Computed values

With N12-SX, we obtain for Zn2AlInN2O2 [Pc] a strong-absorption edge at α = 10 × 10⁴ cm⁻¹ of 3.557 eV, a reflectance at 589 nm of 13.65 %, an index of refraction at 589 nm of 2.172, an imaginary refractive index (589 nm) of 0.000, an index of refraction at 193 nm of 2.347 and an imaginary refractive index (193 nm) of 0.543.

Calculations on Cr substituting for Ag in chalcopyrite AgInS2 [I-42d] (1 in 8) with PBEsol+U yield a total spin moment per cell of 4.927 μB and a largest local magnetic moment (spin contribution) of 4.090 μB.

Calculations on the Al4RhYGe2(11-20) surface [R-3m, No. 166] (6.1 Å thick) with PBEsol yield a work function Φ of 4.34 eV.

Calculations on the (100) surface of FeB (iron monoboride) [Cmcm, No. 63] (4.2 Å thick) with HSE06 (remark: doubtful: it includes the strain energy of another functional's geometry) yield a γ_surf of 2.89 J m⁻².

With LDA, we obtain for Ni4PdFe [C2/m, No. 12] a net spin moment of 0.92 μ_B/atom.

Calculations on a neutral V vacancy in Mn2V2O7 [P-1] (66-atom cell) with r²SCAN+rVV10 yield a total spin moment per cell of 55 μB and a largest local magnetic moment (spin contribution) of 4.187 μB.

With MGGAC, we obtain for the Al3Ga2(10-11) surface [R-3m, No. 166] (10.0 Å thick) a N(E) within ~0.2 eV of EF of 0.377 states/eV per atom.

Calculations on the CuHfSi2(100) surface [P4/nmm, No. 129] (3.7 Å thick) with HSE06 yield a N(E) within ~0.2 eV of EF of 0.259 states/eV per atom.

Calculations on Al6Sc2Y [P6/mmm, No. 191] with SG4 yield a N(E) within ~0.2 eV of EF of 0.385 states/eV per atom.

Calculations on Pt2MgSrSi2 [P-3m1, No. 164] with HSE06 (remark: doubtful: it includes the strain energy of another functional's geometry) yield an E_form of -0.91 eV per atom.

With r2SCAN, we obtain for the NiRhMo2(110) surface [Pmmm, No. 47] (11.0 Å thick) a work function Φ of 4.95 eV.

Calculations on the AlGa2PAs2(010) surface [Imm2, No. 44] (5.9 Å thick) with PBEsol yield an EA of 5.13 eV.

With PBEsol, we obtain for the Ag3Pt(11-20) surface [R-3m, No. 166] (5.6 Å thick) a work function Φ of 4.42 eV.

With optPBE-vdW, we obtain for Se_Sb in AlGaSb2 [C222, No. 21] (1/16 substitution) (remark: doubtful: the cells may differ in a second way, such as a distortion that only some of them made, so their differences needn't come from the stated change) a N(E) within ~0.4 eV of EF of 0.383 states/eV per atom.

Calculations on neutral In_Ir in In2PdIrBa [P4/nmm, No. 129] (supercell of 30 atoms) with HSE06 yield a N(E) within ~0.4 eV of EF of 0.466 states/eV per atom.

With HISS, we obtain for Ti3Ta2NbRu6 [P-3m1] a N(E) within ~0.4 eV of EF of 0.529 states/eV per atom.